Calculated properties

| crystal | system | theory | remark | result |
|---|---|---|---|---|
| the reaction Rh(MeCp)(chd)* → Rh(cyclo[C(CH2)CHCHCHCH])(chd)* + H* on Rh(111) precovered with 7.6 O per nm² | 1.57 nm² cell, chd: 1,3-cyclohexadiene | r2SCAN+rVV10//rev-vdW-DF2 | the same calculation in rev-vdW-DF2 missed its lab check on clean surfaces' barriers; includes a transfer of charge that depends on the cell, and is probably overstated; the layer has a lower arrangement that the search missed; the barrier may be too high, as the path starts above the reactants' lowest state; the layer rearranges into a higher form than its reference, and a lower one may exist; the search may have missed a lower arrangement of the layer; the slab's lower magnetic state isn't used | activation barrier relative to the adsorbed reactant 0.50 eV |
| conversion of adsorbed CH3OH to adsorbed CH2OH plus adsorbed hydrogen on Ru(10-15) covered beforehand by 0.6 p-cymene per nm² | 1.69 nm² cell, cymene: p-cymene | rev-vdW-DF2 | this method missed its lab check on clean surfaces' barriers; the search may have missed a lower arrangement of the layer | activation barrier relative to the adsorbed reactant 0.36 eV; activation barrier for the back reaction starting from separately adsorbed products 0.96 eV |
| loss of one H atom from adsorbed CH3CH2I to the Mo(110) surface, leaving CH3CHI* and H*, at a CO precoverage of 10.7 per nm² | periodic surface cell of 1.12 square nanometres | optB88-vdW//rev-vdW-DF2 | the same calculation in rev-vdW-DF2 missed its lab check on clean surfaces' barriers | activation barrier relative to the adsorbed reactant 1.63 eV; apparent activation energy relative to the gas-phase reactant 1.28 eV |
| decomposition of adsorbed CH2OH to adsorbed CH2 and adsorbed OH on the Ir(100) surface | - | optB88-vdW//rev-vdW-DF2 | the same calculation in rev-vdW-DF2 missed its lab check | activation barrier relative to the adsorbed reactant 0.61 eV |